formula & space group & method & result \\
\hline
Gd$_2$Bi$_2$O$_7$ & Fd-3m & r²SCAN & 5d-projected electron count per Gd site in the occupied bands 1.1; centroid of the occupied Gd 5d PDOS (E$_F$ = 0) -3.94 eV; 4f-projected electron count per Gd site in the occupied bands 7.1; centroid of the occupied Gd 4f PDOS (E$_F$ = 0) -4.35 eV; 6s-projected electron count per Bi site in the occupied bands 1.4; centroid of the occupied Bi 6s PDOS (E$_F$ = 0) -9.12 eV \\
Rb3Tl3CaCl8 & R-3m & r²SCAN+rVV10 & 4p-projected electron count per Rb site in the occupied bands 6.0; DOS-weighted average of E − E$_{VBM}$ over occupied Rb 4p states -9.09 eV; 6s-projected electron count per Tl site in the occupied bands 1.9; DOS-weighted average of E − E$_{VBM}$ over occupied Tl 6s states -2.86 eV; 6p-projected electron count per Tl site in the occupied bands 0.7; 3p-projected electron count per Cl site in the occupied bands 5.7 \\
Rb3TaCl7 & P4/mbm & r²SCAN+rVV10 & 4p-projected electron count per Rb site in the occupied bands 6.0; DOS-weighted average of E − E$_{VBM}$ over occupied Rb 4p states -11.46 eV; 5d-projected electron count per Ta site in the occupied bands 3.4; 3p-projected electron count per Cl site in the occupied bands 5.5; DOS-weighted average of E − E$_{VBM}$ over occupied Cl 3p states -4.28 eV \\
CoTiWO$_6$ & P-31c & r²SCAN+U & 3d-projected electron count per Co site in the occupied bands 7.1; DOS-weighted average of E − E$_{VBM}$ over occupied Co 3d states -2.31 eV; 3d-projected electron count per Ti site in the occupied bands 1.9; DOS-weighted average of E − E$_{VBM}$ over occupied Ti 3d states -3.58 eV; 5d-projected electron count per W site in the occupied bands 2.9; DOS-weighted average of E − E$_{VBM}$ over occupied W 5d states -4.70 eV \\
A15 Mo & - & r²SCAN & 4d-projected electron count per Mo site in the occupied bands 5.1; centroid of the occupied Mo 4d PDOS (E$_F$ = 0) -2.68 eV \\
TlAg2AuF8 & P-1 & r²SCAN & 6s-projected electron count per Tl site in the occupied bands 0.7; DOS-weighted average of E − E$_{VBM}$ over occupied Tl 6s states -6.39 eV; 6p-projected electron count per Tl site in the occupied bands 0.5; DOS-weighted average of E − E$_{VBM}$ over occupied Tl 6p states -4.36 eV; 4d-projected electron count per Ag site in the occupied bands 9.9; DOS-weighted average of E − E$_{VBM}$ over occupied Ag 4d states -0.67 eV \\
Er1 Fe6 Sn6 & Cmcm & r²SCAN & 5d-projected electron count per Er site in the occupied bands 2.6; centroid of the occupied Er 5d PDOS (E$_F$ = 0) -2.97 eV; 3d-projected electron count per Fe site in the occupied bands 6.8; centroid of the occupied Fe 3d PDOS (E$_F$ = 0) -2.90 eV; 5s-projected electron count per Sn site in the occupied bands 1.4; centroid of the occupied Sn 5s PDOS (E$_F$ = 0) -8.11 eV \\
YGaSn & P3m1 & r²SCAN & 4d-projected electron count per Y site in the occupied bands 2.1; centroid of the occupied Y 4d PDOS (E$_F$ = 0) -2.71 eV; 4s-projected electron count per Ga site in the occupied bands 1.1; centroid of the occupied Ga 4s PDOS (E$_F$ = 0) -7.27 eV; 4p-projected electron count per Ga site in the occupied bands 2.2; centroid of the occupied Ga 4p PDOS (E$_F$ = 0) -3.68 eV \\
Ta$_6$Cu$_8$Be$_{15}$ & Fm-3m & r²SCAN & 5d-projected electron count per Ta site in the occupied bands 3.9; centroid of the occupied Ta 5d PDOS (E$_F$ = 0) -2.26 eV; 3d-projected electron count per Cu site in the occupied bands 9.6; centroid of the occupied Cu 3d PDOS (E$_F$ = 0) -3.85 eV \\
La$_6$Ge$_3$S$_{14}$ & P3 & r²SCAN & 5d-projected electron count per La site in the occupied bands 1.7; 4f-projected electron count per La site in the occupied bands 0.2; DOS-weighted average of E − E$_{VBM}$ over occupied La 4f states -2.13 eV; 4s-projected electron count per Ge site in the occupied bands 1.4; DOS-weighted average of E − E$_{VBM}$ over occupied Ge 4s states -8.76 eV; 4p-projected electron count per Ge site in the occupied bands 2.0 \\
AsP$_2$BrO$_8$ & C2/m & r²SCAN & 4p-projected electron count per Br site in the occupied bands 4.5; DOS-weighted average of E − E$_{VBM}$ over occupied Br 4p states -1.15 eV; 2p-projected electron count per O site in the occupied bands 4.8; DOS-weighted average of E − E$_{VBM}$ over occupied O 2p states -4.41 eV \\
double perovskite LiBa$_2$IO$_6$ & - & r²SCAN & 5p-projected electron count per Ba site in the occupied bands 5.9; DOS-weighted average of E − E$_{VBM}$ over occupied Ba 5p states -10.17 eV; 5p-projected electron count per I site in the occupied bands 1.4; DOS-weighted average of E − E$_{VBM}$ over occupied I 5p states -5.69 eV; 2p-projected electron count per O site in the occupied bands 5.2; DOS-weighted average of E − E$_{VBM}$ over occupied O 2p states -1.93 eV \\
C$_9$H$_{14}$N$_2$O$_4$Pt & P-1 & r²SCAN+rVV10 & 2p-projected electron count per C site in the occupied bands 2.7; DOS-weighted average of E − E$_{VBM}$ over occupied C 2p states -5.38 eV; 2p-projected electron count per O site in the occupied bands 4.7; DOS-weighted average of E − E$_{VBM}$ over occupied O 2p states -3.85 eV \\
Ba$_5$Tm$_8$Zn$_4$O$_{21}$ & I4/m & r²SCAN & 5p-projected electron count per Ba site in the occupied bands 5.9; DOS-weighted average of E − E$_{VBM}$ over occupied Ba 5p states -11.07 eV; 5d-projected electron count per Tm site in the occupied bands 1.3; DOS-weighted average of E − E$_{VBM}$ over occupied Tm 5d states -2.84 eV; 3d-projected electron count per Zn site in the occupied bands 9.9; DOS-weighted average of E − E$_{VBM}$ over occupied Zn 3d states -4.94 eV \\
Ag$_6$Zn$_3$Ga$_2$ & P-1 & r²SCAN & 4d-projected electron count per Ag site in the occupied bands 9.8; centroid of the occupied Ag 4d PDOS (E$_F$ = 0) -5.24 eV; 3d-projected electron count per Zn site in the occupied bands 10; centroid of the occupied Zn 3d PDOS (E$_F$ = 0) -7.84 eV; 4s-projected electron count per Ga site in the occupied bands 1.5; centroid of the occupied Ga 4s PDOS (E$_F$ = 0) -6.83 eV \\
Au1 Te2 Y3 & Fddd & r²SCAN+rVV10 & 4d-projected electron count per Y site in the occupied bands 2.1; centroid of the occupied Y 4d PDOS (E$_F$ = 0) -2.68 eV; 5d-projected electron count per Au site in the occupied bands 9.5; centroid of the occupied Au 5d PDOS (E$_F$ = 0) -5.28 eV; 5s-projected electron count per Te site in the occupied bands 1.6; centroid of the occupied Te 5s PDOS (E$_F$ = 0) -12.33 eV \\